DFT results

| crystal | case | functional | remark | substitution energy [eV] |
|---|---|---|---|---|
| aluminum arsenide | silicon substituting for arsenic, 1 in 16 | DFT (PBEsol) | doubtful: it includes the strain energy of another functional's geometry | 2.1 |